compound	symmetry	case	theory	remark	result
Si	Fd-3m, no. 227	Hf_Si at the perfect screw dislocation, Burgers vector 1/2⟨110⟩, line along ⟨110⟩, core structure: glide set, reconstructed with a double period, one defect per 15.4 Å of line	dielectric-dependent r2SCAN hybrid on r2SCAN geometries	the same calculation in r2SCAN missed its lab check	dislocation binding energy of the defect with charge 0, positive if attractive 1.66 eV
SiC	P63mc, no. 186	Cl substituting for C at the 90° C-core basal Shockley partial, 4H polytype, Burgers vector 1/3⟨1-100⟩, line along ⟨11-20⟩, glide plane (0001), core structure: glide set, with the single-period reconstruction, one defect per 12.3 Å of line	r²SCAN	this method missed its lab check in Si; the clean core has a lower form, which was corrected for	defect–dislocation interaction energy, attraction counted as positive, Fermi energy 0.51 eV above the valence band edge 2.14 eV; defect–dislocation interaction energy, attraction counted as positive, Fermi energy 2.07 eV above the valence band edge 4.76 eV